ZrTi in Amm2, (100) surface, ending in Zr2Ti3 over Zr3Ti2 / r2SCAN / workfunction 4.25 eV
(10-12)-oriented ErCuGe surface in P63mc, terminated by a half-occupied layer of Cu over Ge and 2 Er / r2SCAN / workfunction 3.51 eV
(0 1 1)-oriented Sc4ZrN5 surface in Immm, terminated by N over Zr / r2SCAN / workfunction 3.83 eV
(2 1 0)-oriented PtAsP surface in P213, terminated by P over P and 2 Pt / r2SCAN / workfunction 5.11 eV
(0 0 1)-oriented Ti3B2 surface in P4/mbm, terminated by TiB2 over 2 Ti / r2SCAN / workfunction 3.29 eV
(11-21)-oriented ScFeGe surface in P-62m, terminated by 2 Ge over 2 Sc / r2SCAN / workfunction 4.29 eV
(0 1 0)-oriented orthorhombic MgB12C2 surface, terminated by a half-occupied layer of Mg over BC / r2SCAN / workfunction 4.10 eV
(1 0 0)-oriented HfMnSi surface in Pnma, terminated by Mn over Si / r2SCAN / workfunction 4.26 eV
(10-11)-oriented SmRu2 surface in P63/mmc, terminated by Ru over SmRu / r2SCAN / workfunction 3.33 eV
(1 0 1)-oriented Er5Au2Bi surface in I4/mcm, terminated by Au over Er / r2SCAN / workfunction 3.48 eV
(0001)-oriented La3IrAl3Si2 surface in P-62m, terminated by Al3Si2 over La3Ir / r2SCAN / workfunction 4.83 eV
Ti2C in Fd-3m, (110) surface, ending in half a plane of Ti2C over Ti2C and Ti2C / r2SCAN / workfunction 3.79 eV
HfTi2Pd4Sb4 in I-42m, (101) surface, ending in Sb over Pd / r2SCAN / workfunction 4.64 eV
(1 0 0)-oriented NiCu3 surface in Pm-3m, terminated by 2 Cu over NiCu / r2SCAN / workfunction 4.65 eV
(1 0 0)-oriented BaHg surface in Pm-3m, terminated by Ba over Hg / r2SCAN / workfunction 2.56 eV
(0 0 1)-oriented ScMn2BC surface in Cmcm, terminated by ScB over Mn / r2SCAN / workfunction 3.18 eV
TmNi2Al3 in P6/mmm, (11-20) surface, ending in half a plane of Al over Al / r2SCAN / workfunction 4.47 eV
La2C2Cl in C2/c, (101) surface, ending in La over C2Cl / r2SCAN / workfunction 1.61 eV
(1 0 0)-oriented Co7Ni3 surface in Amm2, terminated by Co4Ni over Co3Ni2 / r2SCAN / workfunction 4.52 eV
In3VO6 in R-3, (10-11) surface, ending in O over In, O and InO2 / r2SCAN / workfunction 5.02 eV
MgCu2 in Fd-3m, (111) surface, ending in half a plane of Mg over 3 Cu / r2SCAN / workfunction 3.74 eV
(1 0 1)-oriented NdRu2Ge2 surface in I4/mmm, terminated by a half-occupied layer of Nd over Ru / r2SCAN / workfunction 3.57 eV
(0 0 1)-oriented Pr9Ga4 surface in I4/m, terminated by Pr9Ga4 over Pr9Ga4 / r2SCAN / workfunction 3.12 eV
(1 0 1)-oriented La2Y2Sn2O surface in I4/mmm, terminated by La over Sn / r2SCAN / workfunction 2.62 eV
SrPd2Ge2 in I4/mmm, (103) surface, ending in Pd over Ge / r2SCAN / workfunction 3.63 eV
YZr3Ir2 in Pmc21, (001) surface, ending in half a plane of Zr over Zr and Ir / r2SCAN / workfunction 3.16 eV
(11-21)-oriented TmIrSn surface in P-62m, terminated by IrSn over Tm / r2SCAN / workfunction 4.25 eV
(0 0 1)-oriented La3Co2Ga3 surface in C2/m, terminated by La over Co / r2SCAN / workfunction 2.24 eV
Mg5Zn in P4/mmm, (100) surface, ending in half a plane of Mg2Zn over 3 Mg / r2SCAN / workfunction 3.77 eV
(1 1 1)-oriented TmNi4In surface in F-43m, terminated by In over Ni / r2SCAN / workfunction 4.49 eV
BaZn13 in Fm-3c, (100) surface, ending in half a plane of Ba over 2 Zn / r2SCAN / workfunction 3.03 eV
ScZr2Cu3Al3 in Amm2, (011) surface, ending in Sc over Cu / r2SCAN / workfunction 3.36 eV